Simulation summary

r2SCAN+rVV10 with HSE06 band edges run on AcBi3S6 (P21/m, monoclinic), Bi_S center, site 2e at 0.1 0.25 0.93 (remark: further charges may be stable) finished: unpaired electron number in the q = +3 state = 0.00, unpaired electron number in the q = 0 state = 1, unpaired electron number in the q = -1 state = 0.00
r2SCAN+rVV10 run on KPuSnS3 (P21/m, monoclinic) finished: calculated bandgap energy = 0.66 eV
HSE run on Sc2WO6 (P42/mnm, tetragonal), Sc_W center (remark: further charges may be stable) finished: trap level E_t − E_v (2-/3-) = 0.92 eV, trap depth E_c − E_t (2-/3-) = 3.01 eV
r2SCAN with HSE06 band edges run on BaSF (C2/m), O on F's site (remark: further charges may be stable) finished: ZPL energy for electron capture by the 0 charge state = 2.69 eV, reorganisation energy λ for electron capture by a centre of charge 0 = 0.67 eV, average phonon energy ⟨ħω⟩ for electron trapping at a defect of charge 0 = 43 meV, lower bound on the Huang–Rhys factor S for electron capture in charge state 0 = 15.8, classical NMP barrier (e⁻ capture, initial charge state 0) = 1.51 eV, free-to-bound emission peak (radiative electron capture, initial q = 0) = 2.02 eV
HSE run on Ba2As2S5 (Pca21, orthorhombic), (100) surface plane, top layer S (out of AsS), then As (out of AsS), S, S, Ba2S, As2S, S, Ba2S, S, S, AsS, AsS, S, S, Ba2S, S, As2S, Ba2S, S, S, AsS, AsS and S, from the bulk band edges finished: ionization potential = 5.66 eV
r2SCAN with HSE06 band edges run on RbNa2BO3 (Pmmn, orthorhombic), O_i center (remark: further charges may be stable) finished: unpaired electron number in the q = 0 state = 0.00, unpaired electron number in the q = -1 state = 1, unpaired electron number in the q = -2 state = 0.00
r²SCAN run on NbNi4P16 (C2/c), (001) surface, ending in half a plane of Nb over P finished: electron work function = 4.32 eV
r2SCAN+rVV10 with HSE06 band edges run on ScPSe3S (P-1, triclinic), V_S center (remark: further charges may be stable) finished: full width at half maximum of the emission band at 300 K for electron capture at charge +2 = 0.38 eV
r2SCAN+rVV10 run on KGdGeS4 (P21, monoclinic), (001) surface plane, top layer K, then S, from the bulk band edges finished: ionization potential = 4.39 eV
r²SCAN run on MgHf2Rh4Zn (R-3m, rhombohedral), (01-18) surface plane, top layer MgHf2Rh4Zn, then MgHf2Rh4Zn finished: outward displacement of the outermost Hf atoms relative to the slab centre = -0.08 angstrom, outward displacement of the outermost Rh atoms relative to the slab centre = -0.11 angstrom, outward displacement of the outermost Zn atoms relative to the slab centre = 0.11 angstrom, outward displacement of the outermost Mg atoms relative to the slab centre = 0.34 angstrom
r²SCAN run on BaSr2Ca (Fm-3m, cubic), (100) surface plane, top layer 2 Sr, then BaCa and, on the other side, top layer BaCa, then 2 Sr finished: average surface formation energy = 0.39 J m⁻², half the trace of the mean surface stress tensor (tensile positive) = 0.5 N/m
r2SCAN+rVV10 run on C18H10N4O4Zn (P-1), (01-1) surface, ending in H (out of OH) over H (out of ZnCH), C, C, H, half a plane of C, N, ZnC (out of ZnCH), C, O (out of OH) and N, from the bulk band edges finished: ionization potential = 5.81 eV
r2SCAN with HSE06 band edges run on Al2GeO4F2 (Pnma, orthorhombic), N_O center, site 4c at 0.25 0.25 0.96, in the growth that favours it most (remark: further charges may be stable) finished: defect formation energy E^f for a mid-gap Fermi level = 2.87 eV
HSE run on cubic GaMo4Se8, (111) surface plane, top layer Mo, then 3 Se, from the bulk band edges finished: electron affinity = 2.82 eV
HSE run on VSiF6 (R-3, rhombohedral), (01-12) surface plane, top layer F, then 2 F, from the bulk band edges finished: electron affinity = 1.45 eV
r²SCAN run on Y3In5 (Cmcm, orthorhombic), (111) surface plane, top layer Y, then Y and 2 In finished: E_surf = 0.90 J m⁻²